DFT results

Cu3PdNi4 [R-3m] by EAM (force field) => Debye characteristic temperature from elastic data 377.1 K
WV2Si6 [C222] by PBEsol => Debye characteristic temperature from elastic data 700.8 K